{"compound": "RbLiCdTe2", "space_group": "#119", "method": "DFT-PBEsol", "volume per atom [Å^3/atom]": 31.2}